## amorphous SiO2 with 2.1 OSiMe3 and 2.1 OH per nm², etch step (*O)3Si(OH) + HCl(g) → (*O)2SiCl(OH) + *OH (HCl breaking the Si-O back bond), at the Si that starts bonded to O at 1.61, O at 1.61, O at 1.62 and O at 1.65 Å, whose 1.65 Å bond breaks, 1.45 nm² cell
r2SCAN+rVV10 results
remark: one patch of a glass that a learned potential made; one site of one small amorphous model; the reference surface relaxed to a lower form
highest occupied orbital energy of the initial slab on the absolute vacuum scale: -6.97 eV
lowest unoccupied level of the slab relative to the vacuum level before reaction: -1.28 eV
Δμ⊥ per cell (initial surface → TS, outward positive): -0.03 e Å

## Si(100)-(2×1), with one H on each dimer atom, reaction Si-H* + SiMe3(NHSiMe3) → Si-SiMe3* + SiMe3(NH2) (ligand exchange on a hydrogen-ended surface), 1.18 nm² cell
r2SCAN+rVV10 results
remark: its k-points omit Γ, so the gap may be too wide
top of the slab's occupied states referenced to vacuum before the step: -5.26 eV
slab LUMO energy relative to vacuum before the reaction step: -3.56 eV
top of the slab's occupied states referenced to vacuum after the step once any gaseous product has left: -4.95 eV

## dimerized Ge(100)-(2×1) with one terminal Ge-H bond per dimer atom, etch step (*Ge)2(*GeH)GeH + CF3(g) → (*Ge)2(*GeH)Ge• + CHF3(g) (CF3• taking H), lateral cell size: 1.28 nm²
r2SCAN+rVV10 results
remark: its k-points omit Γ, so the gap may be too wide
highest occupied orbital energy of the initial slab on the absolute vacuum scale: -4.92 eV
lowest unoccupied level of the slab relative to the vacuum level before reaction: -3.54 eV
top of the slab's occupied states relative to vacuum at the end of the step, with any evolved gas removed: -4.94 eV
lowest unoccupied energy level of the slab relative to vacuum after the reaction step and removal of any gaseous product: -4.18 eV

## HF-exposed β-Si3N4(0001) with 6.0 NH2/nm² and 6.0 NH/nm², after 1.3 HF/nm² had adsorbed, in-plane supercell area: 1.50 nm2
HSE06//r2SCAN+rVV10 results
valence band maximum of the slab relative to vacuum: -5.30 eV
E_LUMO − E_vac of the slab: -0.83 eV

## hydroxylated monoclinic HfO2(001), with 7.6 bridging OH per nm², after adsorbing 7.6 HF per nm², 1.05 nm² cell
HSE06//r2SCAN+rVV10 results
remark: a rebuilt layer, which a real surface needn't reach
valence band maximum of the slab relative to vacuum: -7.54 eV
E_LUMO − E_vac of the slab: -1.64 eV

## Si0.5Ge0.5(100)-(2×1):Cl (one Cl per dimer atom), etch step (*GeCl)(*Si)2SiCl + HCl(g) → (*Si)2SiCl2 + *GeHCl (HCl breaking the Si-Ge dimer bond), silicon atom with starting bonds of 2.05 Å to chlorine, 2.34 and 2.36 Å to silicon and 2.47 Å to germanium, losing the 2.47 Å bond, 1.22 nm² simulation cell
r2SCAN+rVV10 results
remark: its k-points omit Γ, so the gap may be too wide; one random arrangement of the alloy
highest occupied orbital energy of the initial slab on the absolute vacuum scale: -6.30 eV
lowest unoccupied level of the slab relative to the vacuum level before reaction: -4.82 eV

## bare a-Al2O3, in-plane supercell area: 1.11 nm2
HSE06-D3(BJ)//r2SCAN+rVV10 results
remark: one patch of a glass that a learned potential made
valence band maximum of the slab relative to vacuum: -8.03 eV
E_LUMO − E_vac of the slab: -2.64 eV